According to HSEsol, the Ca-Ag-In compound Ca3AgIn2 (space group P4/mmm) has a computed E_gap of 0.00 eV.
At the HSE level, strontium thallium tantalum oxide (Sr2TlTaO6) (space group Fm-3m) shows a computed E_gap of 4.49 eV.
At the RS-DDH level, Ga2PoS4 (space group I4/m) ((001) in-plane biaxial strain of +3.6%) shows a computed E_gap of 2.76 eV.
At the HSE level, ordered In0.875Al0.125Sb (space group F-43m) shows a computed E_gap of 0.54 eV.
According to r2SCANh, ordered Hf1.5Ti0.5RuPtSb2 (space group C2) has a computed E_gap of 1.70 eV.
According to rVV10, HfSSe (space group P3m1) ((0001) in-plane biaxial strain of +1%) has a computed E_gap of 0.48 eV.
At the r²SCAN level, AlGa2PSb2 (space group P3m1) (constrained to the Ga2AlPAs2 lattice) shows a computed E_gap of 0.30 eV.
At the HSE level, magnesium osmium oxide (MgOsO4) (space group Pnc2) (remark: doubtful) shows a computed E_gap of 0.82 eV.
According to GW (G0W0@r2SCAN), cesium scandium mercury bromide (CsScHgBr6) (space group P312) (1 GPa) has a computed E_gap of 4.15 eV.
According to optB88-vdW, the Mg-Hf-Ni-Pd compound Mg3Hf3NiPd5 (space group Cmm2) (16 GPa) has a computed E_gap of 0.00 eV.
At the HSE level, Cs2I4Se (space group I4/mmm) shows a computed E_gap of 2.34 eV.
At the AK13 level, Ba2ZnTe2F2 (space group P-4m2) (+2.25% shear strain between [001] and [100]) shows a computed E_gap of 2.57 eV.
At the LDA+SOC level, BaRuF6 (space group R-3m) shows a computed E_gap of 0.00 eV.
At the HSE level, Co7Ag (space group Fm-3m) shows a computed E_gap of 0.00 eV.
At the HISS level, Ge5Si2C (space group P3m1) (+0.75% uniaxial strain along [11-20]) shows a computed E_gap of 0.00 eV.
According to GGA-PBEsol, theta-alumina (uniaxial strain ∥ [010]: -1%) has a computed E_gap of 4.59 eV. In experiments on unstrained Al2O3 (θ, C2/m), the band gap is 7.4 eV.
According to GGA-PBEsol, RbNbSe3 (space group Cmc21) (+2% biaxial strain in the (001) plane) has a computed E_gap of 0.00 eV.
According to HSE, cesium chloride (CsCl) (space group P6_3/mmc) has a computed E_gap of 6.09 eV. When CsCl (Pm-3m) is measured, the band gap is 8.2 eV.
At the HSEsol level, BCu2InSe4 (space group I-4) shows a computed E_gap of 1.80 eV.
At the r²SCAN level, the Cr-Rh compound CrRh2 (space group P6_3/mmc) ((11-20) in-plane biaxial strain of +1%) shows a computed E_gap of 0.00 eV.
At the PBEsol+DMFT level, lutetium titanium indium carbide (LuTi2InC) (space group P4/mmm) shows a computed E_gap of 0.00 eV.
At the HSE level, potassium hexafluorotantalate (KTaF6) (space group Fm-3m) (constrained to the RbTaF6 lattice) shows a computed E_gap of 8.66 eV.
At the HSE level, LuMoO4Cl (space group P-1) shows a computed E_gap of 4.11 eV.
According to r²SCAN, the Ti-Ta compound TiTa7 (space group P4/mmm) has a computed E_gap of 0.00 eV.
According to DD-RSH-CAM, KRbLaYTe4 (space group P2/m) (+1.6% biaxial strain in the (001) plane) has a computed E_gap of 2.63 eV.
According to GGA-PBEsol, AlTe (space group Fm-3m) (+1.5% uniaxial strain along [001], other dimensions held) has a computed E_gap of 0.00 eV.
At the HSE level, BGa3N2P2 (space group P3m1) (constrained to the Al3BN2P2 lattice) shows a computed E_gap of 0.00 eV.
According to HSE, silver aluminum boride (AgAl2B6) (space group P6/mmm) has a computed E_gap of 0.00 eV.
According to HSE, sodium lithium nitride (Na2LiN9) (space group C2/m) has a computed E_gap of 5.14 eV.
According to rVV10, calcium magnesium indium iodide (CaMgIn2I6) (space group Pm) has a computed E_gap of 2.18 eV.
At the PBEsol+DMFT level, the Ti-Sn compound Ti2Sn (space group I4/mmm) (constrained to the Hf2Sn lattice) shows a computed E_gap of 0.00 eV.
According to MS-B86bl, the V-Mn compound V2Mn (space group I4/mmm) ((110) in-plane biaxial strain of -1.5%) has a computed E_gap of 0.00 eV.